F-43m CdTe(110) on F-43m GaN(110); r2SCAN+rVV10; work of separation 0.853 J/m²; shortest distance across 2.27 Å; interface dipole -0.243 eV
Pa-3 MgTe2(110) on Fm-3m NaCl(110), fit 2; r2SCAN+rVV10; work of separation 0.389 J/m²; shortest distance across 2.42 Å; interface dipole 1.51 eV